## CsKAgSb (cesium potassium silver antimonide) (Ama2, orthorhombic)
r2SCAN+rVV10 results
formation energy ΔE_cp relative to the most competing phases: 29 meV atom⁻¹

## Nb3Se2I4 (Cc)
r2SCAN+rVV10 results
formation energy ΔE_cp relative to the most competing phases: 79 meV atom⁻¹